Calculated properties

the wet-chemical oxidation of the Si-C bond in a SiOCH low-k dielectric (Si(OSiH3)2(OH)-CH3 cluster) by aqueous H2SO5 (3 extra waters included explicitly, relative to the preassociated etchant at 1 M, multistep oxidation path) was studied in PBE0-D3(BJ)/SMD//B3LYP-D4 (remark: this method missed its lab check), where its ΔG(separated reactants → reactant complex) at 25 °C equals 16.6 kJ/mol, its free energy of TS1 (Si–O formation with H transfer) relative to the isolated reactants at 25 °C equals 80.2 kJ/mol, its ΔG(INT) vs. separated reactants (adduct, 25 °C) equals 78.3 kJ/mol, its Gibbs energy of the second transition state relative to the separated reactants (C-O forms, Si-C breaks, O-O breaks and 2 H transfers, 25 °C) equals 147.7 kJ/mol and its ΔG(separated reactants → product complex) at 25 °C equals -318.3 kJ/mol.
Within LAK on r2SCAN geometries, an O atom (bonded to 2 Ga and 2 Zn; 3.29 Å from the defect) at an O vacancy holding one H (charge +1; as H on metal; the missing O was bonded to 2 Ga and 1 Zn; nearest metals Zn at 1.9 Å, Ga at 2.0 Å, Ga at 2.4 Å, Zn at 3.2 Å and Ga at 3.3 Å) in a-GaZnO (Ga:Zn = 1:2) (remark: such values missed their lab check; a learned potential made the glass; the sign means little, as η is near 1) is found to have a ¹⁷O quadrupole coupling C_Q (eQV_zz/h) of -1.79 MHz.
The reaction O-H* + O-TiCl3* → (O)2TiCl2* + HCl (later ligand exchange; following O-H* + TiCl4 → O-TiCl3* + HCl; the grafted Ti is bonded to two O and one OH of the surface) on hydroxylated monoclinic HfO2(001), with 7.6 bridging OH per nm² (1.06 nm² cell) was studied in r2SCAN+rVV10, where its ZPE correction to the reaction energy, to the separated products equals -0.12 eV.
Within HSE06, the Ag-N pair (AgZn–NO) in wurtzite ZnO (charge 0, spin 1, about C1 symmetry, nucleus: Zn with 3 O at 1.95 to 1.98 Å and 1 N at 1.98 Å, 1.98 Å from the atom with the most spin) (remark: the ground state is unsure) is found to have a Voronoi spin population of the atom of 0.029 electrons, a PAW-sphere s spin population of the atom of -0.005 electrons, a p-projected spin magnetization within the atom's PAW sphere of 0.003 electrons and a d-projected spin magnetization within the atom's PAW sphere of 0.031 electrons.
Within r2SCAN, an O atom (bonded to 3 In and 1 Zn at 1.94 to 2.57 Å) in amorphous oxide with a metal composition of In:Ga:Zn = 5:1:3 (defect-free, melt-quenched sample 5) (remark: such values missed their lab check; a learned potential made the glass; the sign means little, as η is near 1) is found to have a ¹⁷O quadrupole coupling C_Q (eQV_zz/h) of -2.05 MHz and an EFG asymmetry parameter η of 0.92.
Within RPBE, Ge3N4 (P6_3/m) (β-Si3N4 structure, uniaxial tensile stress along [2-1-10]) (remark: the same calculation in r2SCAN missed its lab check; the crystal gives way abruptly) is found to have an ideal tensile strength (first maximum of the true stress) of 31.3 GPa.
Within PBE0-D3(BJ)//ωB97X-D3(BJ), the gas-phase reaction Cu(Me-amd) + OH → Cu(CH3NC(CH2)NCH3) + H2O (Me-amd: N,N'-dimethylacetamidinate) (remark: the same calculation in ωB97M-V missed its lab check on activation energies) is found to have an activation enthalpy at 298 K relative to the separated reactants on the doublet surface of -78.9 kJ/mol.
An O atom (bonded to 3 In and 1 Zn; 3.14 Å from the defect) at an O vacancy with one H 3.0 Å away (charge -1; as H on metal; the missing O was bonded to 1 In, 1 Ga and 1 Zn; the metals nearest to the vacant site are Zn at 1.6 Å, In at 2.0 Å, Ga at 2.5 Å, Zn at 3.1 Å and Zn at 3.5 Å) in InGaZnO4 quenched into the amorphous state at 270 K ps⁻¹ was studied in LAK on r2SCAN geometries (remark: such values missed their lab check; a learned potential made the glass; it may ionize in a larger cell; metals trap two of the electrons, and in HSE06 such forms are almost never as stable as charge +1; includes a lasting rearrangement of the glass), where its ¹⁷O quadrupole coupling C_Q (eQV_zz/h) equals 1.25 MHz.